| crystal | case | functional | remark | center-to-ligand Fe-C separation [Å] | angle between two Fe–C bonds [deg] |
|---|---|---|---|---|---|
| gaseous Fe(CO)2⁻ | doublet, anion of: dicarbonyliron | ωB97X-D3(BJ) | a ground state's spin is unsure | 1.809 | 180 |